First-principles data

| crystal | symmetry | functional | lowest optical phonon at the zone centre (negative if imaginary) [cm⁻¹] |
|---|---|---|---|
| LaSc2Ni intermetallic | P4/mmm | r²SCAN | 78.54 |